RuSi [Pm-3m] / PBEsol + non-self-consistent spin-orbit coupling on rescaled r2SCAN geometries (remark: not checked against measurements) / area-normalized bulk ballistic conductance G<sub>bal</sub>/A along [1-10] at 300 K 0.431 ×10¹⁵ S/m²
CoAl [Pm-3m] / RPBE on rescaled PBEsol geometries (remark: not checked against measurements) / area-normalized bulk ballistic conductance G<sub>bal</sub>/A along [100] at 300 K 0.467 ×10¹⁵ S/m²
WSi<sub>2</sub> [I4/mmm] / DFT-r2SCAN (remark: not checked against measurements) / area-normalized bulk ballistic conductance G<sub>bal</sub>/A along [100] at 300 K 0.129 ×10¹⁵ S/m²
CoSi<sub>2</sub> [Fm-3m] / PBEsol on rescaled r2SCAN geometries (remark: not checked against measurements) / area-normalized bulk ballistic conductance G<sub>bal</sub>/A along [110] at 300 K 0.804 ×10¹⁵ S/m²